- beta-Ga2O3 [C2/m], Ge on Ga's site next to interstitial H, charge 0, on the Ga site with 4 O at 1.84 to 1.87 Å: DFT (r2SCAN) (remark: such values missed their lab check) O 1s binding energy shift from the defect-free crystal in the initial-state approximation, for one atom 1.9 Å from the defect centre (lower value of 2 site types at this distance) 0.03 eV, average initial-state O 1s core-level shift (CLS, binding-energy scale) from pristine bulk for 2 atoms in the shell 1.9 Å from the defect center, higher in value of the shell's 2 environments 0.10 eV, O 1s binding energy shift from the defect-free crystal in the initial-state approximation, for one atom 2.6 Å from the defect centre (lower value of 2 site types at this distance) -0.09 eV, initial-state chemical shift of the oxygen 1s binding energy, referenced to the perfect lattice, for the atom with the higher value of 2 distinct kinds lying 2.6 Å from the centre of the defect 0.35 eV, O 1s binding energy shift from the defect-free crystal in the initial-state approximation, for one atom 2.8 Å from the defect centre (lower value of 2 site types at this distance) -0.17 eV, initial-state chemical shift of the oxygen 1s binding energy, referenced to the perfect lattice, for the atom with the higher value of 2 distinct kinds lying 2.8 Å from the centre of the defect -0.08 eV
- tetragonal ZrSiO₄ (zirconium orthosilicate) [I4₁/amd, no. 141], N substitutional on O complexed with a P substitutional on Si, net charge -2 e: DFT (r2SCAN) (remark: such values missed their lab check) initial-state O 1s core-level binding-energy shift relative to the perfect crystal, averaged over 2 atoms 1.9 Å from the defect center -0.26 eV, ΔE_B(O 1s) w.r.t. perfect bulk (initial-state approx., 1 atom, 2.3 Å from defect center) -2.16 eV, ΔE_B(Si 2p) w.r.t. perfect bulk (initial-state approx., 1 atom, 2.9 Å from defect center) -0.64 eV, initial-state O 1s core-level binding-energy shift relative to the perfect crystal, averaged over 2 atoms 3.1 Å from the defect center -0.84 eV, initial-state O 1s core-level binding energy shift relative to the pristine crystal, averaged over 2 atoms at 3.3 Å from the defect center (lower value of 2 inequivalent site types at that distance) -0.67 eV, initial-state chemical shift of the oxygen 1s binding energy, referenced to the perfect lattice, for the atom with the higher value of 2 distinct kinds lying 3.3 Å from the centre of the defect -0.63 eV
- sapphire (aluminium oxide), C substitutional on O complexed with a Hf substitutional on Al, net charge -1 e: DFT (r2SCAN) (remark: such values missed their lab check) initial-state chemical shift of the oxygen 1s binding energy, referenced to the perfect lattice, for the atom with the higher value of 2 distinct kinds lying 3.1 Å from the centre of the defect -0.42 eV, O 1s binding energy shift from the defect-free crystal in the initial-state approximation, for one atom 3.2 Å from the defect centre (lower value of 2 site types at this distance) -0.68 eV, initial-state chemical shift of the oxygen 1s binding energy, referenced to the perfect lattice, for the atom with the higher value of 2 distinct kinds lying 3.2 Å from the centre of the defect -0.46 eV, ΔE_B(O 1s) w.r.t. perfect bulk (initial-state approx., 1 atom, 3.6 Å from defect center) -0.40 eV, ΔE_B(O 1s) w.r.t. perfect bulk (initial-state approx., 1 atom, 3.7 Å from defect center) -0.72 eV
- baddeleyite (zirconium oxide), N substitutional on O complexed with a Sr substitutional on Zr, q = -1, 3-fold coordinated O site, host O–Zr bond lengths 2.05–2.16 Å: DFT (r2SCAN) (remark: such values missed their lab check) ΔE_B(O 1s) w.r.t. perfect bulk (initial-state approx., 1 atom, 2.5 Å from defect center) -0.41 eV, initial-state O 1s core-level binding energy shift relative to pristine bulk for an atom 2.7 Å from the defect center (3rd highest value among 3 inequivalent site types at that distance) -0.78 eV, initial-state O 1s core-level shift (ΔBE) from pristine bulk for one atom in the shell 2.7 Å from the defect center, ranked 2nd of the shell's 3 site classes by decreasing value 0.15 eV, initial-state O 1s BE shift vs. pristine bulk (one atom at 2.7 Å from the defect center, highest-valued of 3 distinct environments there) 1.94 eV, O 1s binding energy shift from the defect-free crystal in the initial-state approximation, for one atom 3.0 Å from the defect centre (lower value of 2 site types at this distance) -0.35 eV, initial-state chemical shift of the oxygen 1s binding energy, referenced to the perfect lattice, for the atom with the higher value of 2 distinct kinds lying 3.0 Å from the centre of the defect 0.19 eV
- rhombohedral lanthanum aluminum oxide, Si substitutional on Al complexed with a Sr substitutional on La, net charge 0 e: DFT (r2SCAN) (remark: such values missed their lab check) initial-state chemical shift of the oxygen 1s binding energy, referenced to the perfect lattice, for the atom with the higher value of 2 distinct kinds lying 3.1 Å from the centre of the defect 0.34 eV, initial-state O 1s core-level binding energy shift relative to the pristine crystal, averaged over 2 atoms at 3.2 Å from the defect center (lower value of 2 inequivalent site types at that distance) -0.08 eV, initial-state chemical shift of the oxygen 1s binding energy, referenced to the perfect lattice, for the atom with the higher value of 2 distinct kinds lying 3.2 Å from the centre of the defect 0.35 eV, ΔE_B(O 1s) w.r.t. perfect bulk (initial-state approx., 1 atom, 3.3 Å from defect center) -0.03 eV, ΔE_B(O 1s) w.r.t. perfect bulk (initial-state approx., 1 atom, 4.0 Å from defect center) -0.21 eV, ΔE_B(O 1s) w.r.t. perfect bulk (initial-state approx., 1 atom, 4.2 Å from defect center) -0.12 eV